{"formula": "In₄Sn", "sg": "C2/m, No. 12", "case": "aluminum dopant on a tin site, 1/6 substitution", "xc": "PBEsol", "average nearest-neighbor distance at the 8-coordinate dopant site [Å]": 2.900, "per-atom volume change ΔV/V0 [%]": -1.519}
{"formula": "Zr2CrZn", "sg": "P4/mmm", "case": "Fe substituting for Cr, 1 in 8", "xc": "r²SCAN", "remark": "doubtful: the cells may be in different spin or electronic states, so their differences needn't come from the stated change", "average nearest-neighbor distance at the 8-coordinate dopant site [Å]": 2.830}
{"formula": "CdSnGe₂O₇", "sg": "Imma, No. 74", "case": "copper dopant on a cadmium site, 1/4 substitution", "xc": "HSE06", "remark": "doubtful: the cell's symmetry or starting geometry may have kept it from a lower structure", "average nearest-neighbor distance at the 8-coordinate dopant site [Å]": 2.332}
{"formula": "CsCl-type CoSi", "sg": "Pm-3m", "case": "Sn substituting for Co, 1 in 16", "xc": "r²SCAN", "remark": "doubtful: the cells may differ in a second way, such as a distortion that only some of them made, so their differences needn't come from the stated change", "average nearest-neighbor distance at the 8-coordinate dopant site [Å]": 2.688, "per-atom volume change ΔV/V0 [%]": 8.714}